- trigonal TiNb3CN3 [P3m1], (0001) in-plane biaxial strain of -0.8%: r2SCAN+rVV10 density of electronic states g(E) within roughly 0.2 eV on either side of the Fermi level 0.405 states/eV per atom
- rhombohedral LiFeSe2 [R-3m]: r2SCAN+SOC density of electronic states g(E) within roughly 0.2 eV on either side of the Fermi level 0.606 states/eV per atom, highest spin moment of any atom 3.724 Bohr magnetons, largest magnitude of the atomic orbital moment μL 0.053 Bohr magnetons